Computed values

A neutral Sr vacancy in Sr2CaAu4Ga3 (P-4m2) (30-atom cell) was studied in r2SCAN+SOC, where its density of states within about 0.4 eV of the Fermi level equals 0.457 states/eV per atom.

Within rev-vdW-DF2, the neutral point defect Se$_{Pt}$ (next to 6 S) in PtSSe (P3m1) (36-atom cell) is found to have a density of states within about 0.4 eV of the Fermi level of 0.248 states/eV per atom.

Within HSE06+D3(BJ), the point defect Ge$_{Te}$ in PtTe (R-3m) (1 in 14) is found to have a density of states within about 0.4 eV of the Fermi level of 0.367 states/eV per atom.

Within DFT (PBEsol), TaAs (tantalum arsenide) (Pnma) is found to have a density of states within about 0.4 eV of the Fermi level of 0.377 states/eV per atom.

Within mBEEF, the neutral point defect V$_{Y}$ in D03 Mg$_3$Y (32-atom cell) is found to have a density of states within about 0.4 eV of the Fermi level of 0.448 states/eV per atom.

Within r2SCAN meta-GGA, the neutral point defect V$_{Zn}$ in Pd$_2$AgZn (Fm-3m) (32-atom cell) is found to have a density of states within about 0.4 eV of the Fermi level of 0.209 states/eV per atom.

Hf$_2$Ta$_3$Nb$_2$C$_7$ (R-3m) was studied in DFT (PBEsol), where its density of states within about 0.4 eV of the Fermi level equals 0.292 states/eV per atom.

Zr$_5$AlSn$_3$ (P6$_3$/mcm) was studied in r2SCAN+rVV10, where its density of states within about 0.4 eV of the Fermi level equals 0.618 states/eV per atom.

The point defect In$_{Au}$ in YAu$_2$ (I4/mmm) (1 in 18) was studied in mBEEF, where its density of states within about 0.4 eV of the Fermi level equals 0.334 states/eV per atom.

Si substituting for C in W2C (Pbcn) (1 in 8) was studied in DFT (PBEsol), where its density of states within about 0.4 eV of the Fermi level equals 0.500 states/eV per atom.

Within DFT-LDA, CrRu (Pm-3m) is found to have a density of states within about 0.4 eV of the Fermi level of 1.672 states/eV per atom, a spin polarisation near the Fermi level of 36.52 % and a largest spin moment on one atom of 1.390 μB.

Within rVV10, VSnS$_4$ (C2/m) is found to have a density of states within about 0.4 eV of the Fermi level of 0.508 states/eV per atom, a spin polarisation near the Fermi level of 47.90 % and a largest spin moment on one atom of 0.741 μB.